Simulation summary

Calculations on Co4 Ni2 Pt1 [R3m] with MACE-MPA-0 (machine-learned potential) (remark: without LO-TO splitting) yield a maximum zone-center phonon frequency (no LO-TO splitting) of 252 cm^-1.
With PET-MAD-S 1.6 (machine-learned potential), we obtain for Ta1 W6 [R-3] (remark: without LO-TO splitting) a maximum zone-center phonon frequency (no LO-TO splitting) of 182 cm^-1.
Calculations on Bi1 Ca1 Rh1 [Pnma] with PBEsol (remark: without LO-TO splitting) yield a maximum zone-center phonon frequency (no LO-TO splitting) of 193 cm^-1.
Calculations on Mg2 Pb3 S3 Se2 [R-3m] with PET-MAD-S 1.6 (machine-learned potential) (remark: without LO-TO splitting) yield a maximum zone-center phonon frequency (no LO-TO splitting) of 316 cm^-1.
With PET-MAD-S 1.6 (machine-learned potential), we obtain for Mo1 Ta4 W1 [P4/mmm] (remark: without LO-TO splitting) a maximum zone-center phonon frequency (no LO-TO splitting) of 195 cm^-1.
Calculations on C1 Hf2 N4 [P-3m1] with optB88-vdW (remark: without LO-TO splitting) yield a maximum zone-center phonon frequency (no LO-TO splitting) of 2028 cm^-1.
Calculations on Mn2 S6 Ta1 [C2/m] with rVV10 (remark: without LO-TO splitting) yield a maximum zone-center phonon frequency (no LO-TO splitting) of 358 cm^-1.
Calculations on Cu4 Ni1 Pt4 [I4/mmm] with r²SCAN (remark: without LO-TO splitting) yield a maximum zone-center phonon frequency (no LO-TO splitting) of 212 cm^-1.
With PET-OMat-S (machine-learned potential), we obtain for Ba1 Cu4 P2 [C2/m] (remark: without LO-TO splitting) a maximum zone-center phonon frequency (no LO-TO splitting) of 329 cm^-1.
With PET-MAD-S 1.6 (machine-learned potential), we obtain for Al2 Ca1 Te4 [I422] (remark: without LO-TO splitting) a maximum zone-center phonon frequency (no LO-TO splitting) of 354 cm^-1.
With PBEsol, we obtain for Cu4 Mn1 Se4 [I-42m] (remark: without LO-TO splitting) a maximum zone-center phonon frequency (no LO-TO splitting) of 257 cm^-1.
Calculations on Re2 S1 Te3 [P-1] with PET-OMAD-S+D3(BJ) (machine-learned potential) (remark: without LO-TO splitting) yield a maximum zone-center phonon frequency (no LO-TO splitting) of 415 cm^-1.
With PBEsol, we obtain for ZrBi [P4/nmm] (remark: without LO-TO splitting) a maximum zone-center phonon frequency (no LO-TO splitting) of 186 cm^-1.
Calculations on Ga3 Mn2 Ti1 [Cmmm] with r²SCAN (remark: doubtful; without LO-TO splitting) yield a maximum zone-center phonon frequency (no LO-TO splitting) of 297 cm^-1.
Calculations on Ag3 Cu1 [P4/nmm] with EAM (force field) (remark: without LO-TO splitting) yield a maximum zone-center phonon frequency (no LO-TO splitting) of 222 cm^-1.
With r²SCAN, we obtain for Co2 Fe1 Ni4 [R3m] (remark: without LO-TO splitting) a maximum zone-center phonon frequency (no LO-TO splitting) of 298 cm^-1.